With PET-MAD-S 1.6 (machine-learned potential), we obtain for monoclinic Al12SbP3As8 [Cm] a cell volume per atom of 22.8 Å^3/atom.
With r²SCAN, we obtain for the (111) surface of L12 Fe3Ge (4.2 Å slab) a density of states N(E) averaged over approximately EF ± 0.2 eV of 1.176 states/eV per atom, a spin polarization near EF of -56.35 % and a largest on-site spin moment of 2.849 Bohr magnetons.
Calculations on the (001) surface of C11b NbSi2 (12.3 Å slab) with MACE-MPA-0 (machine-learned potential) yield a specific surface energy of 1.93 J/m^2.
With rVV10, we obtain for a free-standing 2D crystal of monoclinic Ge4NF4Cl [Cm] (1 ML) an energy of cleavage of 0.31 J/m^2.